DFT results

1. rocksalt PbTe, (311) facet: r²SCAN surface formation energy 0.28 J m⁻²
2. HoAu3N20O56 in P-1, (011) facet: r²SCAN+rVV10 (remark: may be polar) surface formation energy 0.29 J m⁻²
3. InPd5As in P4/mmm, (113) facet: PBEsol surface formation energy 1.53 J m⁻²
4. CdPd3La2 in Pnma, (111) facet: r²SCAN surface formation energy 1.05 J m⁻²